Relaxed structures from a DFT study of an O vacancy near the interface of amorphous SiO2 on β-Ga2O3(-201)

They can include metastable forms and reference structures, such as a clean host or a free molecule. Learned potentials proposed many of the starting structures, and made any amorphous part.

A periodic cell (Ga120O311Si66, charge +1, net moment 1 μB), relaxed in HSE06:
497
Lattice="10.9108 10.5813 0 -10.2616 10.5813 0 0 0 27.0751" pbc="T T T"
Ga -6.468 6.835 0.305
Ga 4.104 6.845 0.3
Ga -2.255 11.181 0.376
Ga 8.326 11.183 0.371
Ga -0.318 2.902 0.661
Ga 1.76 4.774 0.7
Ga 0.01 13.484 0.653
Ga 2.092 15.351 0.692
O -0.804 1.123 0.849
O 3.512 5.179 0.843
O 3.844 15.751 0.847
O -4.753 7.176 0.926
O 5.819 7.184 0.901
O -2.526 9.406 0.914
O 8.053 9.408 0.888
O -0.474 11.705 0.853
O -1.269 17.127 1.043
O 1.431 3.039 1.126
O -1.607 6.534 1.063
O 1.759 13.617 1.121
O -8.182 10.916 1.218
O 2.408 10.91 1.233
Ga -4.196 8.841 1.336
Ga 6.386 8.844 1.317
O 0.189 8.892 1.285
O 0.509 19.476 1.261
O -7.534 8.004 1.384
O 3.065 8.002 1.428
O -3.308 12.228 1.417
O 7.278 12.202 1.448
O -4.287 4.468 1.49
O -5.436 10.115 1.534
O -6.138 12.97 1.491
O 4.451 12.956 1.505
O -3.967 15.065 1.472
O -1.508 3.856 1.611
O 5.148 10.111 1.554
O -1.184 14.45 1.586
O 0.848 5.982 1.72
O 1.173 16.564 1.699
Ga -5.702 14.68 2.219
Ga 4.882 14.672 2.22
Ga -1.211 19.038 2.245
Ga -4 6.104 2.346
Ga -1.544 8.477 2.294
Ga -10.112 10.666 2.28
Ga 0.487 10.671 2.278
Ga -4.934 11.802 2.336
Ga -2.816 13.825 2.304
Ga 7.771 13.807 2.317
Ga -3.679 16.695 2.324
Ga 1.497 7.553 2.444
Ga -7.053 9.618 2.411
Ga 5.647 11.786 2.366
Ga -7.781 12.682 2.407
Ga 2.804 12.68 2.414
Ga 1.827 18.132 2.422
Ga -0.89 5.471 2.549
Ga 3.55 9.61 2.453
Ga -0.563 16.053 2.533
O 7.232 7.976 2.923
O -3.379 8.015 2.989
O 0.787 1.531 3.311
O -8.876 9.316 3.326
O -1.047 10.07 3.273
O 9.524 10.053 3.263
O 1.118 12.116 3.315
O 2.98 3.692 3.397
O -5.507 5.679 3.397
O 5.086 5.697 3.4
O -0.545 7.297 3.431
O 1.727 9.317 3.352
O 3.303 14.269 3.4
O -0.225 17.871 3.416
O -2.628 5.334 3.467
O -6.779 11.331 3.463
O 3.812 11.328 3.49
O 6.114 13.436 3.479
O -4.473 13.463 3.462
O -2.305 15.907 3.453
O -3.891 10.693 3.646
O -2.057 2.273 3.684
O -6.045 8.546 3.68
O 4.587 8.558 3.742
O 6.689 10.641 3.689
O -1.727 12.871 3.666
O 0.456 14.974 3.744
O 0.134 4.387 3.752
O 2.331 6.549 3.819
O 2.649 17.127 3.798
Ga -0.356 2.687 4.198
Ga 1.848 4.828 4.234
Ga -2.223 11.196 4.17
Ga 8.355 11.178 4.177
Ga -0.03 13.274 4.196
Ga 2.171 15.41 4.23
Ga -6.535 6.881 4.264
Ga 4.057 6.891 4.279
Ga 6.299 8.957 4.305
Ga -4.391 9.058 4.263
Ga -9.038 9.415 5.217
Ga 1.547 9.412 5.234
Ga -2.811 5.232 5.306
Ga -0.654 7.323 5.295
Ga -6.844 11.513 5.305
Ga 3.76 11.494 5.329
Ga -4.662 13.658 5.266
Ga 5.932 13.658 5.275
Ga -2.485 15.806 5.285
Ga -0.326 17.899 5.273
O -7.371 9.837 5.847
O -3.297 3.557 5.883
O -1.121 5.652 5.901
O 1.026 7.768 5.872
O 3.246 9.802 5.864
O -5.166 11.991 5.877
O 5.458 11.957 5.886
O -2.981 14.148 5.874
O -0.809 16.242 5.906
O 1.341 18.355 5.855
O -4.004 6.416 6.035
O 6.59 6.443 6.039
O -1.861 8.512 6.003
O 8.701 8.504 6.007
O -10.204 10.616 6.006
O 0.398 10.607 6.032
O -2.358 11.303 6.05
O -0.485 2.809 6.077
O 1.684 4.91 6.104
O -6.736 7.02 6.108
O 3.847 7.047 6.136
O -4.57 9.167 6.086
O 8.207 11.303 6.074
O -7.997 12.719 6.086
O 2.612 12.695 6.112
O -0.153 13.389 6.072
O -5.819 14.837 6.083
O 4.777 14.816 6.102
O 2.012 15.485 6.097
Ga -1.202 10.042 7.036
Ga 9.405 10.052 7.014
Ga 0.708 1.561 7.082
Ga -2.247 2.487 7.075
Ga 2.895 3.662 7.119
Ga -0.077 4.545 7.112
Ga -5.532 5.794 7.103
Ga 5.041 5.783 7.092
Ga 2.052 6.636 7.089
Ga -3.392 7.93 7.107
Ga -6.356 8.804 7.123
Ga -4.172 10.946 7.131
Ga 1.027 12.138 7.089
Ga -1.956 13.034 7.069
Ga 3.225 14.246 7.124
Ga 0.256 15.117 7.099
Ga 2.415 17.243 7.075
Ga 7.278 7.844 7.167
Ga 4.083 8.779 7.23
Ga 6.446 11.098 7.236
O 5.463 7.64 8.036
O 7.506 9.659 8.009
O 4.85 10.356 8.034
O -1.096 1.215 8.085
O 3.278 5.422 8.12
O 0.524 6.075 8.136
O -5.148 7.556 8.096
O -7.917 8.202 8.095
O -2.981 9.688 8.082
O -5.743 10.365 8.109
O -0.758 11.799 8.092
O 3.604 15.986 8.123
O 0.876 16.652 8.117
O 1.102 3.315 8.158
O -1.627 3.961 8.174
O 2.61 8.168 8.172
O -3.489 12.473 8.157
O 7.135 12.52 8.236
O 1.438 13.886 8.16
O -1.3 14.519 8.161
O 0.129 19.529 8.237
O -4.484 4.74 8.33
O -2.342 6.82 8.294
O -0.201 8.95 8.257
O 2.04 11.042 8.316
O -8.565 11.069 8.319
O -4.157 15.325 8.316
O -1.976 17.365 8.328
O -6.341 13.2 8.379
O 4.275 13.174 8.373
Ga -0.658 7.275 8.841
Ga -9.084 9.394 8.845
Ga -0.281 17.846 8.846
Ga -2.805 5.158 8.919
Ga 1.457 9.406 8.892
Ga -2.47 15.693 8.925
Ga -6.89 11.532 8.972
Ga 3.697 11.527 8.975
Ga -4.664 13.658 8.958
Ga 5.911 13.697 9.008
Ga -1.248 1.337 9.933
Ga 7.413 9.807 9.94
Ga -0.914 11.918 9.938
Ga 0.943 3.427 10.037
Ga 3.118 5.526 9.979
Ga -5.318 7.667 9.961
Ga 5.271 7.672 9.951
Ga -3.159 9.818 9.954
Ga 1.279 14.002 10.04
Ga 3.45 16.106 9.979
O 4.823 5.972 10.435
O -3.596 8.09 10.401
O 6.999 8.073 10.359
O -1.437 10.246 10.408
O 9.136 10.23 10.35
O -5.769 5.966 10.475
O 0.404 1.771 10.568
O 2.624 3.879 10.605
O 4.175 8.919 10.647
O 0.745 12.344 10.57
O 2.963 14.452 10.605
O -0.769 7.304 10.691
O -6.404 8.914 10.68
O 1.301 9.419 10.713
O -0.434 17.88 10.686
O 1.627 19.988 10.676
O -2.922 5.202 10.788
O 2.023 6.767 10.772
O -4.289 10.947 10.814
O 6.29 10.951 10.783
O -7.126 11.728 10.781
O 3.473 11.716 10.78
O -4.626 13.83 10.81
O 5.94 13.834 10.849
O -2.591 15.775 10.785
O 2.348 17.346 10.762
O -0.232 4.574 10.94
O 0.1 15.152 10.934
O -1.942 12.869 11.267
O 8.633 12.862 11.266
Ga -2.617 7.041 11.615
Ga -0.378 9.173 11.627
Ga -2.289 17.614 11.603
Ga -0.049 19.747 11.59
Ga 0.488 6.182 11.699
Ga -7.894 8.367 11.734
Ga 2.694 8.364 11.736
Ga 0.823 16.758 11.7
Ga -4.531 15.504 11.796
Ga 6.05 15.514 11.83
Ga -5.931 10.454 11.948
Ga 4.654 10.456 11.944
Ga -8.784 11.284 11.896
Ga 1.804 11.28 11.912
Ga -1.824 4.142 11.994
Ga -3.846 12.422 11.964
Ga 6.745 12.417 11.968
Ga -6.737 13.383 12.014
Ga 3.862 13.389 12.026
Ga -1.492 14.714 11.993
O 8.622 8.658 12.421
O -1.956 8.653 12.46
O -4.227 6.487 12.63
O 6.354 6.487 12.597
O 10.683 10.749 12.607
O 0.11 10.757 12.643
O -7.661 10.005 12.669
O 2.939 9.998 12.672
O 4.186 4.428 12.813
O 0.679 7.861 12.837
O -5.511 12.176 12.764
O 5.082 12.164 12.767
O 4.508 15.006 12.847
O 1.003 18.44 12.829
O 1.911 2.309 12.918
Ga -1.15 11.991 12.94
Ga 9.439 11.992 12.934
O 2.248 12.887 12.922
O -1.305 16.533 12.944
O 1.417 5.156 13.015
O -1.631 5.953 12.952
O -6.945 7.284 13.003
O 3.649 7.278 12.991
O 1.745 15.733 13.016
O 5.696 9.367 13.144
O -4.901 9.379 13.177
O -3.29 14.275 13.166
O 7.294 14.277 13.174
O -0.905 3.1 13.343
O -2.793 11.327 13.334
O 7.796 11.32 13.326
O -0.575 13.682 13.346
Ga -3.126 9.517 13.537
Ga 7.468 9.51 13.523
Ga 3.088 5.686 13.597
Ga 3.41 16.274 13.612
Ga 0.834 3.542 13.738
Ga -5.216 7.647 13.721
Ga 5.376 7.64 13.708
Ga 1.165 14.119 13.741
Si -2.191 6.58 14.424
Si -1.861 17.155 14.417
O -3.214 7.857 14.524
Si 0.54 7.887 14.47
O 7.376 7.851 14.502
Si 0.866 18.468 14.462
Si -3.614 3.873 14.831
Si -3.291 14.45 14.822
O 1.166 19.969 14.938
O -0.827 7.228 15.046
O 0.847 9.385 14.95
O -0.502 17.811 15.038
O 1.647 6.862 15.057
O 1.969 17.441 15.054
O -2.809 5.259 15.163
O -2.485 15.838 15.155
O 0.739 4.192 15.444
O -5.766 7.252 15.405
O 4.823 7.261 15.393
O 1.066 14.772 15.446
O -2.627 13.133 15.512
O 7.962 13.132 15.513
O -4.782 14.557 15.484
O 5.807 14.557 15.497
O 3.134 5.161 15.632
O -1.012 10.996 15.616
O 9.572 10.993 15.618
O 3.457 15.746 15.648
Si 1.495 5.499 15.947
Si 1.818 16.08 15.951
Si -10.112 10.45 16.094
Si 0.474 10.453 16.099
O 1.138 1.148 16.291
O 1.464 11.731 16.298
Si 4.168 4.101 16.399
Si -2.171 11.86 16.393
Si 8.413 11.86 16.395
O -7.048 13.388 16.423
O 3.541 13.389 16.433
Si 4.494 14.685 16.411
Si -5.734 8.042 16.767
Si 4.851 8.046 16.759
O -6.683 9.379 16.837
O 3.901 9.382 16.836
O -3.409 10.939 16.894
O 7.171 10.941 16.892
O -4.21 8.493 17.146
O 6.376 8.496 17.139
Si -8.155 12.591 17.294
Si 2.433 12.592 17.303
O 0.944 5.936 17.37
O 0.492 9.569 17.437
O 1.258 16.521 17.369
O 0.826 20.142 17.428
O -1.373 12.325 17.704
O 9.207 12.32 17.71
O 4.48 4.589 17.914
O 4.808 15.171 17.926
O -6.337 7.152 17.999
O 4.247 7.152 17.987
Si -3.844 9.803 18.006
Si 6.74 9.804 18.003
O -2.523 4.149 18.188
O -7.241 11.645 18.199
O 3.346 11.644 18.207
O -2.193 14.733 18.184
O 1.282 2.945 18.331
Si -6.783 10.12 18.286
Si 3.801 10.117 18.287
O 1.612 13.528 18.342
O -1.449 6.419 18.703
O -1.129 17.007 18.704
Si -5.72 5.916 18.815
Si 4.863 5.916 18.804
O -4.121 6.138 18.825
Si 0.171 6.273 18.754
O -5.233 10.14 18.824
O 5.352 10.136 18.825
O -3.799 16.718 18.813
Si 0.491 16.858 18.756
Si -2.162 2.737 18.872
Si 0.983 9.215 18.935
Si -1.833 13.32 18.868
Si 1.312 19.795 18.93
O -2.605 9.539 19.025
O 7.981 9.542 19.019
Si -2.697 5.47 19.108
O -8.013 9.458 19.133
O 2.57 9.456 19.134
Si -2.375 16.053 19.103
O 0.744 7.665 19.281
O 1.071 18.247 19.283
O -3.195 12.778 19.564
O 7.385 12.781 19.572
Si 0.608 3.451 19.726
O 0.543 5.063 19.736
Si 0.931 14.037 19.733
O 0.861 15.648 19.737
O -0.047 10.097 19.836
O 0.281 20.68 19.824
O -0.888 2.848 19.852
O -0.564 13.429 19.852
O 4.292 5.892 20.317
Si -1.593 9.802 20.272
Si 8.998 9.804 20.262
O 4.62 16.473 20.328
O -2.691 4.977 20.647
O -2.375 15.56 20.641
O 1.39 3.059 21.058
O -2.163 11.036 21.119
O 8.439 11.044 21.109
Si -3.324 12.139 21.057
Si 7.269 12.137 21.064
O 1.7 13.656 21.076
O -1.491 8.563 21.311
O 5.828 11.449 21.307
O -4.774 11.468 21.284
O -1.166 19.148 21.302
O -7.273 10.284 21.724
O 3.326 10.27 21.729
Si 4.383 5.588 21.924
Si 4.715 16.169 21.935
Si -3.288 4.354 22.022
Si -2.972 14.937 22.015
O 3.86 12.875 22.129
O -2.942 13.321 22.083
O 7.649 13.319 22.091
Si -6.13 11.4 22.162
Si 4.46 11.398 22.166
O -6.729 12.878 22.168
O -4.536 15.305 22.152
O 6.06 15.307 22.161
Si 2.331 3.339 22.334
O 3.024 4.796 22.33
Si 2.663 13.917 22.338
O 3.359 15.372 22.344
O 0.888 8.791 22.53
O 1.202 19.383 22.536
Si -0.757 8.658 22.76
Si -8.426 9.784 22.814
Si 2.165 9.779 22.813
Si -0.445 19.247 22.757
O -6.07 6.871 22.918
O 4.513 6.871 22.909
O -2.322 4.923 23.173
O -2.008 15.511 23.165
O -9.069 11.174 23.292
O 1.514 11.171 23.276
O -1.292 10.001 23.508
O 9.275 10.011 23.497
O -1.257 7.345 23.567
O -0.956 17.938 23.562
O 1.47 3.101 23.713
O -5.714 11.096 23.692
O 4.842 11.122 23.711
O 1.824 13.666 23.728
O -7.53 9.194 24.017
O 3.048 9.2 24.031
Si -2.312 6.228 24.124
Si -1.999 16.811 24.123
O -3.845 6.66 24.245
O 6.726 6.643 24.265
Si 0.928 1.726 24.385
Si -5.361 7.181 24.375
Si 5.215 7.187 24.367
Si 1.27 12.29 24.389
O -5.069 8.763 24.646
O 5.523 8.772 24.607
Si -6.19 9.893 24.638
Si 4.395 9.895 24.642
O -0.649 1.606 24.736
O -0.307 12.179 24.749
Si -1.242 10.827 24.893
Si 9.327 10.835 24.883
O -1.867 5.809 25.604
O -6.283 6.668 25.582
O 4.277 6.702 25.574
O -1.531 16.387 25.593
O -2.559 11.311 25.66
O 8.016 11.325 25.656
O -8.587 12.008 25.807
O 2.02 11.972 25.805
O -0.639 9.71 25.925
O 9.928 9.711 25.908
O 4.096 10.437 26.14
O -6.506 10.469 26.119
O 0.232 7.229 26.325
O -8.782 9.379 26.33
O 0.566 17.817 26.301
O 1.819 9.349 26.361
O 0.117 4.638 26.732
Si 0.377 8.777 26.709
Si 2.599 10.727 26.679
Si -8.001 10.753 26.661
O 0.456 15.221 26.716
Si 0.697 19.368 26.685
Si -0.804 6.042 26.77
Si -0.463 16.626 26.753

A periodic cell (Ga120O311Si66), relaxed in HSE06:
497
Lattice="10.9108 10.5813 0 -10.2616 10.5813 0 0 0 27.0751" pbc="T T T"
Ga -6.471 6.846 0.314
Ga 4.135 6.865 0.329
Ga -2.255 11.191 0.385
Ga 8.31 11.154 0.392
Ga -0.316 2.892 0.672
Ga 1.768 4.777 0.699
Ga 0.024 13.475 0.652
Ga 2.103 15.347 0.689
O 3.518 5.192 0.844
O -0.467 11.696 0.842
O 3.855 15.753 0.837
O -0.807 1.113 0.855
O -4.753 7.187 0.928
O -2.528 9.414 0.917
O 5.819 7.225 0.978
O 8.027 9.409 0.968
O -1.262 17.094 1.043
O 1.438 3.037 1.113
O -1.608 6.532 1.059
O 1.772 13.614 1.119
O -8.175 10.914 1.219
O 2.393 10.914 1.232
Ga -4.197 8.851 1.345
O 0.183 8.89 1.281
O 0.506 19.467 1.283
O -7.54 8.011 1.388
O 3.051 8.014 1.418
O -3.304 12.242 1.421
O 7.273 12.213 1.441
O -4.281 4.477 1.488
Ga 6.372 8.866 1.544
O -5.435 10.125 1.543
O 5.116 10.143 1.535
O -6.133 12.981 1.493
O 4.454 12.964 1.51
O -3.958 15.088 1.488
O -1.505 3.858 1.61
O -1.169 14.434 1.583
O 0.846 5.984 1.714
O 1.186 16.556 1.696
Ga -5.694 14.696 2.222
Ga 4.89 14.674 2.223
Ga -3.997 6.11 2.345
Ga -1.542 8.485 2.296
Ga -10.117 10.664 2.291
Ga 0.497 10.672 2.279
Ga -4.929 11.816 2.342
Ga -2.809 13.846 2.313
Ga 7.771 13.807 2.313
Ga -1.244 19.048 2.323
Ga 1.501 7.555 2.438
Ga -7.055 9.624 2.419
Ga 5.646 11.784 2.371
Ga -7.777 12.691 2.408
Ga 2.809 12.686 2.421
Ga -3.667 16.72 2.372
Ga 1.808 18.137 2.427
Ga -0.887 5.473 2.548
Ga 3.553 9.614 2.462
Ga -0.554 16.043 2.526
O -3.377 8.021 2.991
O 7.247 7.96 3.029
O 0.787 1.541 3.303
O -8.868 9.325 3.334
O 1.717 9.322 3.348
O -1.045 10.075 3.273
O 9.54 10.059 3.296
O 1.116 12.122 3.315
O 2.977 3.699 3.394
O -5.503 5.689 3.397
O 5.082 5.684 3.416
O -0.547 7.299 3.429
O 3.31 14.278 3.405
O -0.193 17.863 3.417
O -2.624 5.343 3.466
O -6.778 11.339 3.468
O 3.797 11.342 3.496
O 6.117 13.449 3.478
O -4.471 13.462 3.467
O -2.287 15.865 3.455
O -3.885 10.696 3.649
O -2.062 2.27 3.679
O -6.041 8.551 3.684
O 4.607 8.573 3.708
O 6.67 10.611 3.659
O -1.723 12.872 3.669
O 0.468 14.971 3.742
O 0.135 4.389 3.752
O 2.334 6.556 3.812
O 2.653 17.131 3.796
Ga -0.363 2.687 4.197
Ga 1.851 4.837 4.234
Ga -2.219 11.201 4.175
Ga 8.323 11.172 4.161
Ga -0.028 13.277 4.201
Ga 2.176 15.416 4.234
Ga -6.535 6.887 4.266
Ga 4.068 6.916 4.258
Ga -4.388 9.064 4.267
Ga 6.204 9.05 4.628
Ga -9.027 9.422 5.224
Ga 1.547 9.416 5.23
Ga -2.806 5.235 5.303
Ga -0.649 7.324 5.292
Ga -6.839 11.518 5.309
Ga 3.754 11.508 5.33
Ga -4.659 13.656 5.27
Ga 5.934 13.667 5.274
Ga -2.464 15.779 5.288
Ga -0.29 17.886 5.278
O -3.295 3.564 5.881
O -1.119 5.656 5.903
O 1.027 7.773 5.869
O -7.358 9.842 5.854
O 3.239 9.816 5.857
O -5.16 11.987 5.884
O 5.451 11.973 5.881
O -2.973 14.121 5.877
O -0.787 16.229 5.894
O 1.376 18.355 5.859
O -3.996 6.419 6.039
O -1.854 8.511 6.007
O -10.181 10.625 6.017
O 0.398 10.611 6.034
O -3.669 16.946 6.041
O -1.47 19.088 6.015
O -0.481 2.814 6.076
O 1.685 4.913 6.103
O -6.725 7.025 6.112
O 3.846 7.037 6.118
O -4.562 9.167 6.09
O -2.355 11.296 6.056
O 8.22 11.31 6.06
O -7.99 12.721 6.094
O 2.608 12.708 6.115
O -0.15 13.39 6.077
O -5.821 14.822 6.091
O 4.78 14.825 6.104
O 2.019 15.492 6.103
Ga 7.209 7.925 7.008
Ga -1.195 10.041 7.035
Ga 9.419 10.052 7.01
Ga 0.715 1.563 7.086
Ga -2.25 2.48 7.067
Ga 2.901 3.664 7.122
Ga -0.071 4.547 7.107
Ga -5.525 5.798 7.103
Ga 5.051 5.777 7.082
Ga 2.068 6.646 7.08
Ga -3.384 7.93 7.109
Ga -6.347 8.806 7.126
Ga -4.162 10.946 7.134
Ga 1.029 12.143 7.088
Ga -1.952 13.039 7.08
Ga 3.227 14.254 7.124
Ga 0.257 15.126 7.108
Ga 2.418 17.249 7.087
Ga 4.134 8.777 7.185
Ga 6.455 11.055 7.191
O 5.45 7.614 8.038
O 7.546 9.681 8.018
O 4.858 10.358 8.043
O -1.087 1.224 8.084
O 3.276 5.419 8.118
O 0.533 6.081 8.132
O -5.139 7.556 8.101
O -7.9 8.204 8.109
O 2.636 8.182 8.145
O -2.973 9.686 8.088
O -5.73 10.362 8.121
O -0.755 11.807 8.095
O 3.604 15.993 8.127
O 0.861 16.673 8.116
O 1.106 3.317 8.161
O -1.625 3.961 8.171
O -3.481 12.465 8.172
O 7.127 12.507 8.207
O 1.436 13.897 8.164
O -1.309 14.543 8.158
O -4.482 4.741 8.333
O -2.337 6.824 8.302
O -0.192 8.956 8.262
O -8.556 11.073 8.331
O 2.038 11.056 8.322
O -4.17 15.318 8.327
O -2.026 17.423 8.269
O 0.145 19.552 8.255
O -6.336 13.199 8.39
O 4.268 13.185 8.378
Ga -0.648 7.279 8.835
Ga -0.331 17.87 8.804
Ga -2.801 5.156 8.913
Ga -9.071 9.394 8.854
Ga 1.481 9.403 8.877
Ga -2.483 15.749 8.884
Ga -6.881 11.532 8.976
Ga 3.708 11.525 8.965
Ga -4.656 13.654 8.965
Ga 5.92 13.683 8.989
Ga -1.241 1.338 9.925
Ga 5.275 7.675 9.927
Ga 7.419 9.81 9.918
Ga -0.911 11.921 9.935
Ga 0.949 3.427 10.035
Ga 3.124 5.527 9.971
Ga -5.313 7.672 9.962
Ga -3.158 9.825 9.956
Ga 1.285 14.004 10.038
Ga 3.457 16.108 9.979
O 4.819 5.982 10.447
O -3.594 8.097 10.411
O 6.992 8.088 10.378
O 9.136 10.243 10.373
O -1.436 10.252 10.415
O -5.764 5.971 10.48
O 0.406 1.775 10.577
O 2.626 3.884 10.611
O 0.745 12.349 10.577
O 2.965 14.457 10.61
O -0.764 7.306 10.689
O -6.396 8.916 10.691
O 4.183 8.918 10.65
O 1.309 9.418 10.705
O -0.439 17.885 10.664
O 1.639 19.996 10.688
O -2.919 5.203 10.787
O 2.03 6.767 10.772
O 6.298 10.947 10.784
O -4.283 10.95 10.829
O -7.119 11.729 10.789
O 3.478 11.718 10.775
O -4.631 13.829 10.82
O 5.948 13.831 10.837
O -2.589 15.788 10.763
O 2.36 17.35 10.768
O -0.226 4.576 10.94
O 0.107 15.154 10.93
O -1.941 12.873 11.261
O 8.638 12.868 11.26
Ga -2.61 7.041 11.612
Ga -0.369 9.173 11.619
Ga -2.285 17.615 11.588
Ga -0.047 19.749 11.584
Ga 0.495 6.184 11.693
Ga -7.888 8.37 11.74
Ga 2.704 8.365 11.73
Ga 0.822 16.766 11.679
Ga -4.531 15.511 11.787
Ga 6.06 15.51 11.82
Ga 4.663 10.452 11.934
Ga -8.778 11.28 11.898
Ga 1.812 11.28 11.904
Ga -1.818 4.142 11.989
Ga -5.925 10.455 11.955
Ga -3.845 12.431 11.979
Ga 6.748 12.413 11.957
Ga -6.73 13.382 12.012
Ga 3.869 13.383 12.015
Ga -1.488 14.721 11.969
O 8.639 8.646 12.434
O -1.944 8.65 12.464
O -4.22 6.483 12.634
O 6.365 6.477 12.609
O 10.692 10.748 12.616
O 0.118 10.757 12.641
O -7.653 10.006 12.68
O 2.945 9.999 12.669
O 4.192 4.427 12.818
O 0.684 7.859 12.836
O -5.509 12.176 12.777
O 5.088 12.163 12.763
O 4.517 15.001 12.839
O 1.006 18.438 12.823
O 1.917 2.309 12.921
Ga -1.143 11.995 12.919
Ga 9.443 11.992 12.914
O 2.254 12.889 12.92
O -1.304 16.528 12.933
O 1.417 5.16 13.018
O -1.628 5.951 12.951
O -6.939 7.285 13.01
O 3.652 7.283 12.998
O 1.743 15.74 13.008
O 5.698 9.368 13.149
O -4.894 9.379 13.186
O -3.293 14.262 13.165
O 7.297 14.276 13.173
O -0.903 3.1 13.341
O -2.781 11.328 13.337
O 7.802 11.32 13.322
O -0.575 13.687 13.334
Ga -3.117 9.517 13.532
Ga 7.472 9.509 13.51
Ga 3.092 5.686 13.586
Ga 3.413 16.267 13.59
Ga 0.836 3.542 13.732
Ga -5.208 7.644 13.723
Ga 5.384 7.638 13.707
Ga 1.165 14.123 13.725
Si -2.189 6.577 14.42
Si -1.867 17.153 14.401
O -3.208 7.857 14.526
Si 0.541 7.883 14.467
O 7.375 7.851 14.503
Si 0.861 18.463 14.454
Si -3.614 3.87 14.827
Si -3.291 14.446 14.818
O 0.844 9.382 14.949
O 1.16 19.963 14.939
O -0.823 7.22 15.045
O -0.505 17.802 15.029
O 1.65 6.864 15.061
O -2.488 15.836 15.145
O 1.967 17.443 15.055
O -2.808 5.257 15.163
O 0.742 4.189 15.442
O -5.758 7.252 15.41
O 4.829 7.259 15.396
O 1.068 14.768 15.436
O -2.624 13.132 15.516
O 7.96 13.131 15.516
O -4.779 14.551 15.491
O 5.807 14.554 15.496
O 3.136 5.16 15.638
O -1.016 10.986 15.628
O 9.569 10.988 15.626
O 3.458 15.744 15.642
Si 1.497 5.497 15.944
Si 1.818 16.078 15.941
Si -10.114 10.446 16.092
Si 0.473 10.447 16.099
O 1.138 1.144 16.291
O 1.462 11.727 16.299
Si 4.169 4.101 16.403
Si -2.174 11.858 16.395
Si 8.411 11.858 16.395
O -7.046 13.386 16.433
O 3.539 13.388 16.436
Si 4.492 14.685 16.406
Si -5.733 8.042 16.77
Si 4.853 8.043 16.761
O -6.682 9.379 16.842
O 3.904 9.381 16.838
O -3.417 10.942 16.897
O 7.169 10.942 16.898
O 6.377 8.494 17.147
O -4.21 8.494 17.155
Si -8.159 12.588 17.295
Si 2.429 12.589 17.301
O 0.941 5.931 17.368
O 0.499 9.561 17.436
O 1.258 16.511 17.364
O 0.828 20.141 17.429
O -1.382 12.32 17.711
O 9.204 12.319 17.713
O 4.481 4.589 17.92
O 4.806 15.171 17.922
O -6.338 7.154 18.003
O 4.247 7.152 17.991
Si -3.846 9.807 18.011
Si 6.74 9.804 18.008
O -2.529 4.145 18.192
O -7.249 11.641 18.205
O 3.342 11.64 18.207
O -2.205 14.729 18.185
O 1.275 2.94 18.333
Si -6.786 10.117 18.29
Si 3.801 10.115 18.288
O 1.605 13.521 18.342
O -1.451 6.416 18.703
Si 0.49 16.853 18.747
O -1.13 17.001 18.698
Si -5.723 5.914 18.815
Si 4.861 5.916 18.81
O -4.123 6.136 18.827
Si 0.169 6.269 18.751
O -5.235 10.143 18.831
O 5.351 10.137 18.829
O -3.801 16.72 18.819
Si -2.168 2.733 18.875
Si 0.986 9.209 18.935
Si -1.845 13.318 18.871
Si 1.311 19.791 18.93
O -2.606 9.545 19.028
O 7.979 9.542 19.027
Si -2.7 5.467 19.11
O 2.573 9.449 19.135
O -8.014 9.451 19.137
Si -2.378 16.051 19.103
O 0.744 7.66 19.282
O 1.068 18.242 19.276
O -3.205 12.777 19.573
O 7.382 12.775 19.577
Si 0.603 3.448 19.727
O 0.537 5.06 19.735
Si 0.923 14.033 19.731
O 0.858 15.645 19.733
O -0.043 10.093 19.833
O 0.28 20.675 19.826
O -0.894 2.845 19.855
O -0.572 13.43 19.853
O 4.293 5.893 20.324
Si -1.589 9.803 20.271
Si 8.998 9.802 20.269
O 4.617 16.466 20.327
O -2.693 4.975 20.649
O -2.374 15.558 20.641
O 1.38 3.062 21.062
O -2.149 11.044 21.116
O 8.442 11.043 21.116
Si -3.319 12.137 21.067
Si 7.268 12.132 21.071
O 1.689 13.653 21.075
O -1.492 8.564 21.31
O 5.83 11.441 21.315
O -4.761 11.451 21.31
O -1.167 19.148 21.311
O -7.263 10.273 21.725
O 3.324 10.264 21.727
Si 4.386 5.585 21.933
Si 4.712 16.162 21.934
Si -3.29 4.351 22.025
Si -2.969 14.936 22.018
O -6.728 12.877 22.138
O 3.856 12.872 22.106
O -2.936 13.32 22.089
O 7.649 13.316 22.094
Si -6.13 11.398 22.169
Si 4.454 11.394 22.165
O -4.534 15.298 22.152
O 6.057 15.299 22.159
Si 2.331 3.334 22.333
O 3.026 4.79 22.333
Si 2.659 13.91 22.333
O 3.356 15.366 22.34
O 0.882 8.79 22.531
O 1.207 19.378 22.527
Si -0.763 8.658 22.762
Si -8.423 9.778 22.812
Si 2.164 9.773 22.816
Si -0.437 19.244 22.763
O -6.072 6.863 22.916
O 4.516 6.861 22.923
O -2.324 4.922 23.174
O -2.002 15.51 23.163
O -9.066 11.172 23.279
O 1.518 11.168 23.276
O -1.302 10.002 23.505
O 9.289 10.004 23.513
O -1.265 7.344 23.563
O -0.936 17.928 23.561
O 1.479 3.089 23.715
O -5.748 11.118 23.712
O 4.821 11.134 23.714
O 1.824 13.66 23.724
O -7.535 9.187 24.019
O 3.048 9.191 24.028
Si -2.314 6.225 24.129
Si -1.986 16.809 24.126
O -3.849 6.65 24.248
O 6.744 6.657 24.254
Si 0.941 1.711 24.39
Si -5.36 7.186 24.37
Si 5.232 7.196 24.375
Si 1.269 12.286 24.391
O -5.058 8.773 24.598
O 5.529 8.786 24.576
Si -6.195 9.887 24.639
Si 4.391 9.896 24.642
O -0.309 12.171 24.743
O -0.63 1.581 24.759
Si -1.248 10.823 24.896
Si 9.329 10.82 24.908
O -1.863 5.806 25.603
O -6.283 6.702 25.586
O 4.315 6.718 25.597
O -1.519 16.373 25.589
O -2.561 11.313 25.664
O 8.019 11.323 25.671
O -8.55 11.994 25.796
O 2.017 11.977 25.806
O -0.652 9.694 25.915
O 9.896 9.683 25.937
O -6.502 10.423 26.134
O 4.085 10.437 26.135
O 0.233 7.226 26.32
O -8.807 9.382 26.329
O 0.569 17.807 26.311
O 1.806 9.358 26.351
O 0.121 4.636 26.73
Si 0.372 8.774 26.707
Si -7.997 10.735 26.668
Si 2.593 10.729 26.683
O 0.47 15.208 26.708
Si 0.684 19.355 26.71
Si -0.799 6.037 26.773
Si -0.457 16.61 26.759
